First-principles data

| Compound | System | Method | Result |
|---|---|---|---|
| entrance-channel complex of the gas-phase Hf(CH3O)4 + F → Hf(CH3O)3(HCHO) + HF abstraction | spin doublet | ωB97X-D3(BJ) | C–H distance (bond broken in the reaction) 1.11 Å; MBO of the C–H bond that breaks in the reaction 0.90; r(F–H) for the bond made in the reaction 2.45 Å; F-H MBO (bond formed on reaction) 0.00 |
| reactant complex of the gas-phase abstraction Ir(acac)(cod) + CH3 → Ir(CH3C(O)CHC(CH2)O)(cod) + CH4 | doublet; acac: acetylacetonate, cod: 1,5-cyclooctadiene | ωB97X-D3(BJ) | C–H distance (bond broken in the reaction) 1.10 Å; MBO of the C–H bond that breaks in the reaction 0.95; r(C–H) for the bond made in the reaction 4.45 Å; C-H MBO (bond formed on reaction) 0.00 |
| formation of SiCl(CH2)(CH3)2 and HF from SiCl(CH3)3 and a free F atom via gas-phase abstraction | - | ωB97X-D3(BJ) | C–H interatomic distance for the bond that reacts in the first reactant 1.10 Å; first-reactant Mayer bond order for the C–H bond that undergoes reaction 0.93; C Hirshfeld charge (reaction site, first reactant) -0.24 e |